Compound & Functional & Grain boundary energy [J/m^2] \\
\hline
GB in Ru with boundary plane (11-21) & r2SCAN (our DFT code, on a learned potential's structure, mesh ang: 45) & 1.02 \\
Σ11 CSL boundary in Cu with a (332) boundary plane & LDA (Quantum ESPRESSO, on a learned potential's structure) & 0.904 \\